HSE06 on r2SCAN geometries run on amorphous InGaZnO4 cooled from the melt at 270 K/ps, Ga atom (bonded to 4 O at 1.81 to 1.94 Å), defect-free, melt-quenched sample 5 (remark: such values missed their lab check; a learned potential made the glass) finished: quadrupole interaction constant C_Q of the ⁷¹Ga nucleus = -25.7 MHz